When Ca on Ir's site in IrSi (Pnma) (rich limits set by the pure elements or spontaneous vacancies, ignoring other compounds) is calculated with RPBE on r²SCAN geometries (remark: not checked against measurements), the solution energy of Ca under Ir-rich conditions, relative to bulk Ca is 1.89 eV and the solution energy of Ca under Si-rich conditions, relative to bulk Ca is 0.56 eV.